First-principles data

Hf2CaBaO6 [No. 123] | MACE-MPA-0 (machine-learned potential) | formation energy from the elements: -3.5 eV per atom